Calculated properties

* amorphous In2O3, O atom (bonded to 3 In; to 4 In without the defect; 3.37 Å from the defect) at an O vacancy (charge 0; the missing O was bonded to 4 In; nearest metals In at 2.0 Å, In at 2.2 Å, In at 2.5 Å, In at 2.5 Å and In at 3.4 Å): r2SCAN (remark: such values missed their lab check; a learned potential made the glass; it may ionize in a larger cell) ¹⁷O C_Q 5.19 MHz, asymmetry parameter η of the electric field gradient tensor 0.33
* α-cristobalite SiO2(101) with 4.9 single silanols per nm², band of the O-H stretch of weakly hydrogen-bonded OH bonded to Si (2 modes per cell) at the reacting site before the step B-O-H* + HfCl4 → B-O-HfCl3* + HCl (earlier: BCl3 binds at O-H and loses Cl as HCl, then H2O replaces the grafted group's Cl with OH, releasing HCl (twice)), 1.6 nm² cell: rev-vdW-DF2 (remark: not checked against measurements) IR intensity per cell with the field normal to the surface 5.8 km/mol
* amorphous InGaZnO4 (cooled at 3 K/ps), O atom (neighbours Ga at 1.89 Å (which has 5 O), Zn at 2.11 Å (5 O), In at 2.13 Å (6 O), In at 2.25 Å (6 O)), defect-free, quenched sample 8, 1 eV broadening, energy scale calibrated to ZnO's measured peak: LAK with a full core hole on r²SCAN geometries (remark: not checked against measurements; a learned potential made the glass) oxygen K-edge photoabsorption cross section at peak 1 of 3 1.28 Mb, cross section at the 2nd of 3 maxima in the O K-edge NEXAFS 0.74 Mb, O K-edge absorption cross section at the 3rd of 3 peaks 0.57 Mb
* 4-atom Mg cluster on bare β-Si3N4(0001), most stable flat-lying geometry: r²SCAN+rVV10 (remark: the surface is metastable, as it has a lower form) minimum Mg–Mg distance within the cluster 3.46 Å, shortest adsorbate–N(surface) distance 2.08 Å, Σq_Bader over the cluster atoms 6.67 e, cluster net spin magnetic moment from Hirshfeld analysis 0.0 μ_B, cluster/support interaction energy with the isolated cluster kept at its adsorbed geometry (positive for attraction) 13.25 eV
* parallel-plate capacitor of wurtzite-type Al0.67Sc0.33N(0001) with both Mo(110) plates grounded, 8 cation planes thick, ordered alloy with zigzag chains of the rarer cation, bcc Mo strained to fit the film, abrupt single-domain model, with 1/3 N removed and 1/3 O added for each outermost cation at its top interface, polarized toward the top interface: LDA on r²SCAN+rVV10 geometries (remark: the same calculation in HSE06 missed its lab check) electron barrier height for polarization directed away from the interface 0.75 eV, n-type Schottky barrier with polarisation pointing towards the interface 0.59 eV, depth of the valence-band maximum below the electrode Fermi level (P away from the interface) 1.99 eV, EF − EV at the interface that the polarisation points towards 2.15 eV
* an O vacancy holding one H in amorphous In-Si oxide (In:Si = 14:1), mean over sites, Fermi level at the conduction band minimum, against ½O2 and ½H2: DD-PBE0 (remark: a learned potential made the glass; not checked against measurements; some of its traps are shallow in r2SCAN, and may ionise in a larger cell; at some sites another trap is over 1 eV lower) energy of formation for charge state -1 4.60 eV
* amorphous Al2O3 with a surface OH density of 7.2 nm⁻², C atom (bonded to 2 H, O and C; one of 4 alike) of intact adsorbed Hf(OEt)4, coverage = 0.45/nm2: HSE06 ΔSCF on r²SCAN+rVV10 geometries (remark: not checked against measurements; one small patch, and a learned potential made the glass; the surface is metastable, as it has a lower form; a bond of the surface opens) core-level C 1s binding-energy shift (relative to C bonded to 2 H, O and C in gaseous Hf(OEt)4) -1.02 eV
* PtAl2 in #225, Cr diffusing by the vacancy mechanism, substitutional on the Al site, paired with V_Al: r2SCAN (remark: not checked against measurements) solute–vacancy binding energy (positive = attractive) -0.02 eV
* SiHI2 on silicon-terminated CoSi2(111) with a pre-existing 1,4-diisopropyl-1,4-diazabutadiene (iPr-DAD) coverage of 0.7 per nm², 1.49 nm² cell, iPr-dad: 1,4-diisopropyl-1,4-diazabutadiene: rev-vdW-DF2 (remark: this method missed its lab check on clean surfaces) ΔE_form with HI, SiH4 and H2 gases as the energy reference -2.97 eV
* the product complex of the gas-phase ligand exchange RhF6 + Ga(CH3)3 → Rh(CH3)F5 + Ga(CH3)2F, quartet: ωB97M-V//ωB97X-D3(BJ) (remark: not checked against measurements) ΔH(298 K) relative to separated reactants -528.6 kJ mol⁻¹
* polar orthorhombic (Pca21) Hf0.5Zr0.5O2 with Sc on 3.12% of the cation sites and F on 1.56% of the anion sites, stress-free, one quasi-random Zr16Hf15ScO63F cell: r²SCAN+rVV10 (remark: not checked against measurements) lattice parameter a 5.249 Å, lattice parameter b 5.040 Å, c-axis lattice constant 5.066 Å
* a-In–Ga–Zn–O with cation ratio In:Ga:Zn = 2:3:1, O atom (bonded to 1 Ga and 2 Zn; to 1 In, 1 Ga and 2 Zn without the defect; 3.01 Å from the defect) at interstitial H (charge +1; as a hydroxyl; nearest metals Ga at 2.3 Å, Ga at 2.5 Å, Ga at 2.5 Å, Ga at 2.9 Å and Zn at 3.0 Å): r2SCAN (remark: not checked against measurements; a learned potential made the glass; includes a lasting rearrangement of the glass; without the cell's charged background, about 0.2 eV higher per unit of positive charge; with the core hole its sign may differ) initial-state chemical shift of the O 1s binding energy from its mean in the defect-free film 0.27 eV, change in the atom's initial-state O 1s binding energy on introducing the defect -0.43 eV
* aqueous Si-O hydrolysis of low-k OSG (cluster model Si(CH3)(OH)2-OSiH3), 1 additional explicit water molecule(s), neat water, direct mechanism without adduct: r²SCAN-D4/SMD//B3LYP-D4 (remark: this method missed its lab check) Δ‡G at 25 °C (greatest increase from the reactants or any preceding local minimum) 115.4 kJ mol⁻¹, base-10 logarithm of the per-bond Eyring rate (s⁻¹) in neat water at 25 °C -7.4
* clean Ag(111), band of the antisymmetric C-H stretch of CH3 bonded to N (4 modes per cell) at the reacting site after the step SiMe3(NMe2) → SiMe3* + NMe2*, 1.2 nm² surface cell: rev-vdW-DF2 (remark: such values missed their lab check in r2SCAN+rVV10; the product may have lower forms) intensity-weighted ⟨ν̃_harm⟩ 2906 cm⁻¹
* clean Ge(100)-p(2×2) with buckled dimers, band of the torsion of CH3 bonded to N (4 modes per cell) at the reacting site after the step Hf(NEtMe)4 → Hf(NEtMe)3* + NEtMe*, 1.3 nm² surface cell: rev-vdW-DF2 (remark: the product may have lower forms) intensity-weighted ⟨ν̃_harm⟩ 309 cm⁻¹
* ferroelectric orthorhombic HfO2, Si dopant on a Hf site adjacent to a Ta dopant on a Hf site, charge -2, spin 1/2, about C1 symmetry, nucleus: Ta with 7 O at 1.99 to 2.34 Å, part of the defect and with the most spin: HSE06 (remark: the electron may be partly the host's own) site spin magnetisation (Voronoi-cell integration) 0.719 electrons, atomic s spin population ρs (PAW sphere) 0.081 electrons, p-orbital spin population in the atom's PAW sphere 0.001 electrons, Nd↑ − Nd↓ in the atom's PAW sphere 0.691 electrons, f-projected spin magnetization within the atom's PAW sphere 0.001 electrons
* clean RuAl(110), surface Ru atom (bonded to 6 Al and 4 Ru, and to 3 C of the adsorbate; 0.4 Å above the adsorbate-free surface's top heavy atom) beside intact adsorbed (2,4-dimethylpentadienyl)(ethylcyclopentadienyl)ruthenium, coverage = 1.00/nm2: r²SCAN on r²SCAN+rVV10 geometries (remark: partly dissociated, with a bond stretched by over 18%) Bader charge on Ru in the ground state -1.07 e, final-state Bader charge of Ru, including the core-hole charge -1.06 e
* S-doped Σ3 (111)[1-10] symmetric tilt grain boundary in bcc W, areal solute density 1/0.70 nm⁻²: RPBE (remark: the same calculation in r2SCAN missed its lab check) minimum segregation energy over all sites, relative to a substitutional site in bulk W (negative if bound) -2.67 eV
* a free-standing (001) film of 6 cation layers cut from monoclinic (P21/c) Hf0.5Zr0.5O2, Hf and Zr in alternate planes, 2×1 cell, bare, doped with 1 Mg for Hf and 1 O vacancy per 53 Å² cell, dopants in the outermost cation layer at the face with the lower vacuum level before doping: one-shot HSE06 on r²SCAN+rVV10 orbitals and geometries (remark: not checked against measurements) solution energy of magnesium for host + rock-salt MgO → Mg-doped host + monoclinic HfO2 0.012 eV per Mg
* the aqueous equilibrium [Mn(H2O)6]³⁺ + C5H7O2⁻ ⇌ [Mn(C5H7O2)(H2O)4]²⁺ + 2 H2O, ligand, in any protonation state: acetylacetonate: PBE0-D3(BJ)/SMD//B3LYP-D4 with 12 explicit outer waters (remark: the same calculation in ωB97M-V/SMD missed its lab check; the method's mean absolute error on like measurements is 3.3 log units) log10 of the complex formation constant at 25 °C 18.3
* (001)-oriented anatase TiO2 after surface hydroxylation (4.7 × 10¹⁴ terminal OH groups/cm²), C atom (in C8H20N2Ti; bonded to 3 H and C; one of 4 alike) of the adsorbed product of the step O-H* + O-Ti(NEt2)3* → (O)2Ti(NEt2)2* + HNEt2 (earlier: Ti(NEt2)4 binds at O-H and loses NEt2 as HNEt2), coverage = 0.78/nm2: PBEsol ΔSCF on r²SCAN+rVV10 geometries (remark: its lab check passed, but had no case like this; the real surface's full reconstruction is left out; the product may have lower forms) C 1s core-level binding energy (CLBE, from the surface's pre-adsorption vacuum level, aligned to one measured peak) 290.20 eV
* 3C-SiC in F-43m, Al on Si's site next to B on Si's site, 3C polytype, charge -1, spin 1/2, about Cs symmetry, nucleus: C with 3 Si at 1.85 to 1.86 Å and 1 Al at 1.96 Å, 3.28 Å from the atom with the most spin, mean of 2 alike: HSE06 smallest-magnitude principal value of the ¹³C hyperfine tensor 1.58 MHz, ¹³C hyperfine tensor eigenvalue with the second-largest absolute value 1.66 MHz, ¹³C hyperfine tensor eigenvalue with the largest absolute value 12.6 MHz, part of the ¹³C hyperfine constant a_iso due to core-electron spin polarization -3.88 MHz
* atomic H adsorbed on Al/Ni-terminated NiAl(110) precovered with 1.2 iPr-amd per nm², 1.64 nm² cell, iPr-amd: N,N'-diisopropylacetamidinate: optB88-vdW//rev-vdW-DF2 (remark: the same calculation in rev-vdW-DF2 missed its lab check on clean surfaces) H2(g)-referenced formation energy -0.31 eV
* HCOOH* dissociation into COOH* + H* on the Ru(10-15) surface at an acac coverage of 1.8 nm⁻², 1.69 nm² cell, acac: acetylacetonate: r²SCAN+rVV10//rev-vdW-DF2 (remark: the same calculation in rev-vdW-DF2 missed its lab check on clean surfaces' barriers; the clean surface was searched harder than the layer; the saddle is mainly another motion than the bond's breaking; the clean surface's value is doubtful; the clean surface's cell may differ in width) coverage-induced shift of the transition-state energy from its clean-surface value, both relative to the gas phase -0.25 eV
* bare Ir(111), band of the antisymmetric C-H stretch of CH3 bonded to C (4 modes per cell) at the reacting site after the step ZnEt2 → ZnEt* + Et*, 1.0 nm² cell: rev-vdW-DF2 (remark: not checked against measurements; the product may have lower forms) IR intensity per cell with the field normal to the surface 20 km/mol
* BN, PKA on the B sublattice, h-BN structure, bonded to 3 N, 192-atom cell, 0 K, r2SCAN+rVV10 lattice parameters, PKA direction [0.82 0.18 -1 0.92] in four-index notation, 69° off-bond, 0.7 Å impact parameter on the B atom 4.3 Å ahead, individual trajectory, recoil energy 35.7 eV: r2SCAN (remark: not checked against measurements) highest potential energy of any trajectory frame, referenced to the ideal crystal 27.94 eV
* rocksalt-structured GaN with 8.33% of its cation sites taken by Li and 16.7% by Ti, relaxed lattice parameters and positions (zero stress), one Ga36Ti8Li4N48 SQS, no configurational averaging: HSE06 on r²SCAN+rVV10 geometries (remark: not checked against measurements) ΔE_VBM with respect to the wurtzite phase (aligned at anion sites) -0.63 eV, conduction-band offset relative to the wurtzite phase, aligned at the anions -0.39 eV
* beta-Ga2O3 in C2/m, F on O's site next to Fe on Ga's site, in its lowest form at each charge: DD-r²SCAN (remark: the pair may not be bound; not checked against measurements) relaxation volume in charge state +2 with the Fermi level at the valence band maximum 0.9 Å3, V_rel (q = +2, EF = CBM) 15.3 Å3
* Ga(CH3CH)(C2H5)2 + NH3 abstraction channel of the gas-phase Ga(C2H5)3 + NH2 reaction: ωB97X-D3(BJ) activation entropy at 298 K and 1 bar relative to the separated reactants on the doublet surface -151.6 J/(mol K), zero-point energy correction to the activation enthalpy from separated reactants (doublet pathway) 3.0 kJ mol⁻¹
* ordered Hf0.5Zr0.5O2 in #4, Ta dopant on a Zr site, alloy with an ordered atomic arrangement: r2SCAN nearest-neighbor Ta-O distance (charge state -3) 2.02 Å, off-centre displacement of the Ta atom at charge -3 0.79 Å
* 1T-PtS2 monolayer, free-standing, with adjacent upper-face and lower-face S vacancies at minimum separation and one V atom: rev-vdW-DF2 on r²SCAN+rVV10 geometries (remark: not checked against measurements; may not be converged; the empty opening is metastable; a lower state that displaces an atom of the sheet isn't counted) permeation barrier across the sheet, referenced to the lowest-energy site 0.50 eV
* dimerized Si(100) (2×1) fully covered by OH/H pairs, one per dimer, with the OH groups in line along one side of the row, surface Si atom (bonded to O and 2 Si, and to O of the adsorbate; 1.5 Å below the adsorbate-free surface's top heavy atom) beside reacted COS (inserted into a surface Si-Si bond), coverage = 0.85/nm2: r²SCAN on r²SCAN+rVV10 geometries (remark: the surface is metastable, as it has a lower form; other products may be lower) Bader charge on Si in the ground state 1.53 e, final-state Bader charge of Si, including the core-hole charge 0.83 e